GGA-PBEsol gives polar orthorhombic (Pca21) Hf0.5Zr0.5O2 with Gd on 12.5% of the cation sites, Ti on 6.25% of the cation sites and compensating vacancies on 3.12% of the O sites (stress-free, one quasi-random Hf13Zr13Gd4Ti2O62 cell) (remark: not checked against measurements; the polar phase is strongly distorted) a cell length a of 5.214 Å, a cell parameter b of 5.091 Å and a c-axis lattice constant of 5.097 Å.